Task: estimate the DFT-HSE06 result for a neutral Pd-on-Pt antisite in orthorhombic TaRuPtPd (space group Pmmm) (32 atoms per supercell).
Answer: electronic density of states near the Fermi level (within about 0.4 eV) 0.445 states/eV per atom